compound; symmetry; system; functional; result
rhombohedral CaHfAs2; R-3m; -; r2SCAN meta-GGA; "calculated density 6.72 g/cm3; formation energy with respect to competing phases -138 meV atom⁻¹; cohesive energy 4.90 eV/atom; density of states at the Fermi energy 0.11 per eV per atom"
(0001) trigonal Ni2GaSn2 surface; P-3m1; non-spin-polarized; r2SCAN meta-GGA; γ_surf 0.11 J/m^2
Cd2SeS; I41/amd; -; r2SCAN+rVV10; "calculated density 6.54 g/cm3; formation energy with respect to competing phases 57 meV atom⁻¹; cohesive energy 2.81 eV/atom"
Ti6Fe7Al16; Fm-3m; (111) surface; r2SCAN meta-GGA; γ_surf 1.94 J/m^2